DFT results

According to EAM (force field), Ni2PdCo (R3m) (remark: without LO-TO splitting) has a highest zone-center phonon frequency of 292 cm⁻¹.